First-principles data

amorphous InGaZnO4, reaction Zn-O + CH3OH → Zn-OCH3 + H-O of one molecule with one Zn-O bond, at one 1.99 Å bond picked as typical, with the attacked Zn bonded to 5 O, and the leaving O to 3 Zn and 1 Ga at angles of 101°, 105° and 132° to the bond by r2SCAN on r2SCAN+rVV10 geometries (remark: the same calculation in r2SCAN+rVV10 missed its lab check on reaction energies; a learned potential made the glass; other bonds change too; the search is unsure in glasses with a metal) -> overall reaction energy from the free gas molecule and guest-free glass to the product (negative if downhill) 2.98 eV
reaction Ti(HN(CH3)2)(N(CH3)2)2CpN* → Ti(N(CH3)2)2CpN* + HN(CH3)2* on N/Ti-terminated TiN(100) by optB88-vdW//rev-vdW-DF2 (remark: this method puts whole depositions too far uphill) -> surface reaction energy ΔE, each adsorbate in its own cell -1.20 eV
hydrogen-terminated germanium (111) with one Ge-H bond per top-layer atom, etch step (*Ge)3GeH + F2(g) → (*Ge)2GeHF + *GeF (F2 breaking the Ge-Ge back bond), 1.25 nm² cell by r2SCAN+rVV10 (remark: not checked against measurements) -> product energy relative to the separated reactants -5.34 eV
the reaction CH2N* → CH2* + N* on Al/Ru-terminated RuAl(110) by rev-vdW-DF2 (remark: not checked against measurements) -> surface reaction energy ΔE, each adsorbate in its own cell 0.02 eV
otherwise clean GaN(101̄0) surface, reaction GaCl2* + H* → GaCl* + HCl(g) (elimination from an adsorbed fragment; the group's Cl leaves with the other site's H) at two bonded surface atoms (Ga-H and N-GaCl2), 1.32 nm² cell by r2SCAN+rVV10 (remark: not checked against measurements; the surface rearranged as it relaxed) -> overall reaction energy, products separated 1.68 eV
step in which adsorbed cyclo[C(CH₃)(SiCl₂)CHCHCHCH] gives up Cl to the Si-terminated ZrSi₂(021) surface (axes c < a < b), leaving cyclo[C(CH₃)(SiCl)CHCHCHCH]* by optB88-vdW//rev-vdW-DF2 (remark: not checked against measurements) -> surface reaction energy ΔE, each adsorbate in its own cell -0.52 eV
otherwise clean GaSb(110), reaction H* + H* → H2(g) (recombinative desorption) at two top atoms that face each other across a trough (Ga-H and Sb-H), 1.58 nm² cell by rev-vdW-DF2//r2SCAN+rVV10 (remark: not checked against measurements) -> overall reaction energy, products separated -0.47 eV, ΔEr to the adsorbed product state, prior to desorption -0.52 eV, E_des of the gaseous product 0.05 eV
bare monoclinic ZrO2(001), etch step *OH + *OH → *O + H2O(g) (H2O forming from OH and a neighbouring OH; once the site has reacted with 2 HF), 1.07 nm² cell by r2SCAN+rVV10 (remark: not checked against measurements; the initial surface may have a lower form; the surface is metastable, as it has a lower form) -> reaction energy (products separated) 2.32 eV, energy change to the adsorbed products prior to desorption 1.00 eV
reaction Rh(C2H4)2(Cp)* + O* → Rh(C2H4)2* + cyclo[CH(O)CHCHCHCH]* on Rh(100) by r2SCAN+rVV10//rev-vdW-DF2 (remark: this method puts whole depositions too far uphill; an adsorbate's ring lies on the surface, and has nearly left its metal) -> surface reaction energy ΔE, each adsorbate in its own cell -0.40 eV
reaction TaCp(NH)* → Ta(NH)* + (Cp)* on N-terminated ε-TaN(10-11) by RPBE//rev-vdW-DF2 (remark: this method puts whole depositions too far uphill) -> surface reaction energy ΔE, each adsorbate in its own cell 1.29 eV
reaction Al(MeCp)I2* → Al(MeCp)I* + I* on Al-terminated D023-ZrAl3(110) by optB88-vdW//rev-vdW-DF2 (remark: this method puts whole depositions too far uphill) -> surface reaction energy ΔE, each adsorbate in its own cell -0.28 eV
the reaction SiH2Cl2* → SiH2Cl* + Cl* on Si-terminated tetragonal WSi2(112) precovered with 6.4 Br per nm², 1.24 nm² cell by r2SCAN+rVV10//rev-vdW-DF2 (remark: not checked against measurements; the surface itself rearranges; an adsorbed state may be short-lived; the layer rearranges into a higher form than its reference, and a lower one may exist; the layer has a lower arrangement that the search missed) -> surface reaction energy ΔE, each adsorbate in its own cell -0.02 eV
iodine loss from adsorbed SiH₃I (SiH₃I* → SiH₃* + I*) on the Ni/Si-terminated NiSi(010) slab with bulk axes b < a < c by optB88-vdW//rev-vdW-DF2 (remark: not checked against measurements; a pose with a barely broken bond is lower) -> surface reaction energy ΔE, each adsorbate in its own cell -0.68 eV
reaction Ir(EtCp)* + H* → Ir* + EtCpH* on Ir(100), EtCpH: 1-ethylcyclopentadiene by rev-vdW-DF2 (remark: this method puts whole depositions too far uphill) -> surface reaction energy ΔE, each adsorbate in its own cell 0.69 eV
(0001)-oriented beta-Si₃N₄ with surface concentrations of 6.0 NH₂/nm2 and 6.0 NH/nm2, reaction Ta-N-H* + TiCl4 → Ta-N-TiCl3* + HCl (next cycle's ligand exchange; following N-H* + TaCl5 → N-TaCl4* + HCl and then N-TaCl4* + NH3 → N-TaCl3(NH2)* + HCl and then N-TaCl3(NH2)* + NH3 → N-TaCl2(NH2)2* + HCl and then N-TaCl2(NH2)2* + NH3 → N-TaCl(NH2)3* + HCl and then N-TaCl(NH2)3* + NH3 → N-Ta(NH2)4* + HCl; the grafted Ta is bonded to one NH of the surface), 1.50 nm² cell by HSE06-D3(BJ)//r2SCAN+rVV10 (remark: not checked against measurements) -> net energy change from isolated reactants to isolated products -0.70 eV, E(adsorbed products before desorption) − E(separated reactants) -1.07 eV, desorption energy E_des of the gaseous product 0.38 eV
reaction Ru(dmpd)2* + O* → Ru(dmpd)* + CH3C(CH2)CHC(CH3)CH2O* on Ru(0001), dmpd: 2,4-dimethylpentadienyl by r2SCAN+rVV10//rev-vdW-DF2 (remark: this method puts whole depositions too far uphill) -> surface reaction energy ΔE, each adsorbate in its own cell -2.07 eV
amorphous GeSe2, reaction Se-Se + CH3OH → Se-OCH3 + H-Se of one molecule with one Se-Se bond, at one 2.35 Å bond picked as typical, with the attacked Se bonded to 1 Se and 1 Ge, and the leaving Se to 1 Se and 1 Ge at an angle of 97° to the bond by r2SCAN+rVV10 (remark: this method missed its lab check on reaction energies; a learned potential made the glass; includes a lasting rearrangement of the glass) -> overall reaction energy from the free gas molecule and guest-free glass to the product (negative if downhill) 1.25 eV
ScF₃(100) slab at its fivefold-coordinated site, ligand transfer F* + HBr → Br* + HF, which hands Br to a top Sc atom (originally bonded to 5 F), 1.62 nm² cell by RPBE//r2SCAN+rVV10 (remark: not checked against measurements) -> energy of reaction between the separated reactants and the separated products 0.28 eV, energy of reaction from the isolated reactants to the adsorbed products, without desorption 0.37 eV, desorption energy (E_des) of the gas-phase product -0.09 eV
dissociation of adsorbed PtF₄ into adsorbed PtF₃ and F on Pt(111) by r2SCAN+rVV10//rev-vdW-DF2 (remark: this method puts whole depositions too far uphill) -> surface reaction energy ΔE, each adsorbate in its own cell 0.02 eV
amorphous SiBCN with 8 at.% H (Si₂₈B₂₄N₅₄C₈H₁₀ model), reaction B-C + CH3OH → B-OCH3 + H-C of one molecule with one B-C bond, lowest found in a search over such bonds by r2SCAN on r2SCAN+rVV10 geometries (remark: the same calculation in r2SCAN+rVV10 missed its lab check on reaction energies; the glass is a bond-switching model; this glass's gap and easiest reactions may be those of defects; the attacked bond doesn't fully break) -> overall reaction energy from the free gas molecule and guest-free glass to the product (negative if downhill) -1.82 eV
reaction AlH(hfac)* → AlH* + hfac* on Al/Cu-terminated η2-CuAl(001) (axes b < c < a), hfac: hexafluoroacetylacetonate by rev-vdW-DF2 (remark: this method puts whole depositions too far uphill) -> surface reaction energy ΔE, each adsorbate in its own cell 0.78 eV
CH₂C(CH)N* → CHC(CH)N* + H* on Co/Si-terminated CoSi₂(110) by RPBE//rev-vdW-DF2 (remark: not checked against measurements) -> surface reaction energy ΔE, each adsorbate in its own cell 0.36 eV
Si0.5Ge0.5(100)-(2×1), with one H on each dimer atom, etch step H(g) → H (on the site's neighbour Si), with none of the surface's bonds parted (the first reaction of H• near the Ge-Si back bond of (*Ge)(*Si)GeH2; once the site has reacted with 1 H2), near the site: one Si that starts bonded to Si at 2.35, Si at 2.37, Si at 2.38 and Ge at 2.39 Å, 1.22 nm² cell by HSE06-D3(BJ)//r2SCAN+rVV10 with a CCSD(T) cluster correction (remark: not checked against measurements; one random arrangement of the alloy) -> product energy relative to the separated reactants -0.50 eV
amorphous La2Hf2O7, reaction La-O + HF → La-F + H-O of one molecule with one La-O bond, at one 2.55 Å bond picked as typical, with the attacked La bonded to 8 O, and the leaving O to 1 Hf and 3 La at angles of 90°, 102° and 103° to the bond by r2SCAN+rVV10 (remark: this method missed its lab check on reaction energies; a learned potential made the glass; other bonds change too; the search is unsure in glasses with a metal; the molecule falls apart with no barrier; the attacked bond doesn't fully break) -> overall reaction energy from the free gas molecule and guest-free glass to the product (negative if downhill) -0.49 eV
otherwise clean InP(111)A-2×2, reaction C2H5* → H* + C2H4(g) (β-hydride elimination; the group's β H atom goes to a surface P atom that is bonded to its site) at two bonded surface atoms (In-C2H5 and bare P), 1.80 nm² cell by rev-vdW-DF2//r2SCAN+rVV10 (remark: not checked against measurements; its electronic state is in doubt) -> overall reaction energy, products separated 0.88 eV, ΔEr to the adsorbed product state, prior to desorption 0.82 eV
fluorine-terminated m-HfO₂(1̄11) with a F surface density of 18.3 nm⁻², ligand transfer F* + SnCl2 → Cl* + SnFCl, which hands Cl to a top Hf atom (originally bonded to 5 F and 3 O), 1.31 nm² cell by ωB97M-V//r2SCAN+rVV10 (remark: not checked against measurements; the product has a lower form; the starting site has a lower form; the surface is metastable, as it has a lower form) -> energy of reaction between the separated reactants and the separated products 2.38 eV
the reaction MoH(Cp)* → Mo(Cp)* + H* on Si-terminated Mo5Si3(110) by RPBE//rev-vdW-DF2 (remark: this method puts whole depositions too far uphill) -> surface reaction energy ΔE, each adsorbate in its own cell -0.11 eV
the reaction Cu(CH3C(O)CHC(CH2)O)(acac)* → Cu(acac)* + CH3C(O)CHC(CH2)O* on Al/Cu-terminated θ-CuAl2(101), acac: acetylacetonate by RPBE//rev-vdW-DF2 (remark: this method puts whole depositions too far uphill) -> surface reaction energy ΔE, each adsorbate in its own cell -0.79 eV
reaction HfCpCl3* + SiI3* → HfCpCl2* + SiClI3* on Si-terminated HfSi(210) (axes b < c < a) by r2SCAN+rVV10//rev-vdW-DF2 (remark: this method puts whole depositions too far uphill; an adsorbate has partly split; a pose with a barely broken bond is lower) -> surface reaction energy ΔE, each adsorbate in its own cell 0.40 eV
amorphous phase of HfAl₂O₅, reaction Hf-O + HCl → Hf-Cl + H-O of one molecule with one Hf-O bond, at one 3.89 Å bond picked for a low transition state and for a low product, with the attacked Hf bonded to 6 O, and the leaving O to 1 Al and 2 Hf at angles of 64°, 67° and 134° to the bond by PBE0-D3(BJ) on r2SCAN+rVV10 geometries (remark: the same calculation in r2SCAN+rVV10 missed its lab check on reaction energies; a learned potential made the glass; other bonds change too; the search is unsure in glasses with a metal; the molecule falls apart with no barrier; the attacked bond doesn't fully break; counted from a lower form of the glass) -> overall reaction energy from the free gas molecule and guest-free glass to the product (negative if downhill) -0.79 eV
reaction AlCpI2* → AlCpI* + I* on Al-terminated NiAl(100) by r2SCAN+rVV10//rev-vdW-DF2 (remark: this method puts whole depositions too far uphill; an adsorbate's ring lies on the surface, and has nearly left its metal) -> surface reaction energy ΔE, each adsorbate in its own cell -0.51 eV
MoO₂Br₂* + SiI₃* → MoO₂Br* + SiBrI₃* over the Si-terminated (101̄1) surface of the hexagonal polymorph of MoSi₂ by rev-vdW-DF2 (remark: this method puts whole depositions too far uphill; the surface itself rearranges; an adsorbate has partly split) -> surface reaction energy ΔE, each adsorbate in its own cell 1.08 eV